crystal, space group, system, theory, remark, result
a-Te₅₉Ge₃₆Sn₅, -, -, r2SCAN with HSE06's shift, "a learned potential made the glass; this method failed a lab check: Tauc gap, between like materials", theoretical Tauc gap 0.371 eV
trigonal BaGe₄O₉, P321, "Sb_Ge center, Wyckoff position 6g (0.15, 0.66, 0.59), chemical potential limit giving the lowest defect formation energy", r2SCAN with HSE06 band edges, "The perfect crystal gains by a distortion that a defect or a carrier set off in another calculation, so it is probably unstable at 0 K, and these numbers are for the undistorted form", formation energy (EF = Eg/2) 0.31 eV
tetragonal Sc₂TaFe, P4mm, -, r2SCAN + spin-orbit coupling, -, magneto-crystalline anisotropy energy density K_MCA 4.77 MJ/m³; magneto-crystalline anisotropy energy E_MCA 2.3 meV per magnetic atom; anisotropy field 53 T; magnetic hardness parameter κ 10.84; theoretical limit of the magnetic energy product (BH)_max 10 kJ/m³
MnAuZn3, Cmcm, -, r2SCAN, -, magnitude of the Au quadrupole coupling constant 101 MHz; maximum gold nuclear quadrupole resonance (NQR) frequency 50.8 MHz
tetragonal Fe₃ZnAl₄, P4/mmm, -, r2SCAN + spin-orbit coupling, -, magneto-crystalline anisotropy energy density K_MCA -0.39 MJ/m³; magneto-crystalline anisotropy energy E_MCA -0.086 meV per magnetic atom
orthorhombic Zr₃O₃N₂, Cmcm, "Nb_Zr center, 8f (0, 0.14, 0.56)", r2SCAN with HSE06 band edges, further charges may be stable, free-to-bound emission linewidth at room temperature (hole capture in charge state 0) 0.56 eV
Sc8RhPt2, C2/m, -, r2SCAN, -, EFG tensor eigenvalue Vzz for Pt -19.3 ×10²¹ V/m²; asymmetry parameter η of the Pt EFG tensor 0.30
orthorhombic Zr₆Mn₂Pt, Immm, -, r2SCAN + spin-orbit coupling, -, magneto-crystalline anisotropy energy density K_MCA 0.047 MJ/m³; magneto-crystalline anisotropy energy E_MCA 0.026 meV per magnetic atom
orthorhombic Sr₄CoHfO₈, Cmmm, -, r2SCAN+U, -, Néel temperature TN 3.8 K; MFA critical temperature Tc 5.2 K; Weiss temperature -4.3 K; total magnon bandwidth W_mag 3.1 meV; spin-wave velocity along the fastest direction 2.1 km/s; lowest magnon velocity 0.84 km/s
orthorhombic KAuCO₃, Ibca, 197Au Mössbauer spectrum, r2SCAN, -, Au Mössbauer ΔEQ -2.30 mm/s; EFG tensor eigenvalue Vzz for Au -21.0 ×10²¹ V/m²; asymmetry parameter η of the Au EFG tensor 0.44
orthorhombic LuCoIr₂B₂, Cmmm, 193Ir Mössbauer spectrum, r2SCAN, -, Ir Mössbauer ΔEQ 3.42 mm/s; EFG tensor eigenvalue Vzz for Ir 21.3 ×10²¹ V/m²; asymmetry parameter η of the Ir EFG tensor 0.51
SrY2Si3O10, P21/m, "neutral Y vacancy, Y-rich", r2SCAN, -, E_f 15.09 eV
orthorhombic TaMnCo, Imma, -, r2SCAN + spin-orbit coupling, -, magneto-crystalline anisotropy energy density K_MCA 5.89 MJ/m³; magneto-crystalline anisotropy energy E_MCA 0.74 meV per magnetic atom; anisotropy field 16 T; magnetic hardness parameter κ 2.94; theoretical limit of the magnetic energy product (BH)_max 170 kJ/m³
bismuth (0001) deposited on carbon (111) (diamond structure), -, -, r2SCAN+rVV10, -, equilibrium interfacial distance d0 3.16 angstrom
tetragonal Pd(BF₄)F, P4/n, T = 300 K, r2SCAN, -, a-axis κph within one 100 nm crystallite 2.3 W m-1 K-1; κL along b in a single 100 nm grain 2.3 W m-1 K-1; intragrain lattice thermal conductivity along c for a grain size of 100 nm 3.7 W m-1 K-1
hexagonal Zr₃Co₂AuAl₃, P6̄2m, -, r2SCAN, -, EFG tensor eigenvalue Vzz for Au 27.9 ×10²¹ V/m²; asymmetry parameter η of the Au EFG tensor 0.00; magnitude of the Au quadrupole coupling constant 369 MHz; maximum gold nuclear quadrupole resonance (NQR) frequency 185 MHz
tetragonal lanthanum oxyfluoride (100) on an orthorhombic bismuth sulfide (100) substrate, -, -, r2SCAN+rVV10 with HSE06 band edges, -, CBO (LaOF − Bi₂S₃) 3.81 eV
Li3MnV2S6, C2/m, -, HSE06, -, theoretical band gap 0.97 eV
bismuth (0001) deposited on platinum silicide (111) (MnP type), -, -, r2SCAN+rVV10, -, adhesion work (no more than twice the surface energy of the metal) 0.71 J m-2
xenotime YPO₄, I4₁/amd, Yᵢ center, r2SCAN with HSE06 band edges, -, (3-/-) transition level below the conduction band 1.77 eV
tetragonal Mn₂TiSi, P4/mmm, -, r2SCAN + spin-orbit coupling, -, Mn orbital moment for magnetization along the c axis 0.023 Bohr magnetons; Mn orbital magnetic moment (spin quantization axis along a) 0.014 Bohr magnetons
triclinic NiSnOS, P1̄, -, r2SCAN, -, per-atom electron population of the occupied O(2p) states 5.0; occupied O 2p band center relative to the valence band maximum -3.93 eV; per-atom electron population of the occupied S(3p) states 4.8; occupied S 3p band center relative to the valence band maximum -3.52 eV
tetragonal Ag₄SiO₄, P4₂/n, T = 300 K, r2SCAN, -, median relaxation time τ of the heat carriers 2.7 ps
monoclinic Ti₂IrS₆, C2/m, 193Ir Mössbauer spectrum, r2SCAN+rVV10, -, Ir Mössbauer ΔEQ 2.51 mm/s; EFG tensor eigenvalue Vzz for Ir 16.2 ×10²¹ V/m²; asymmetry parameter η of the Ir EFG tensor 0.07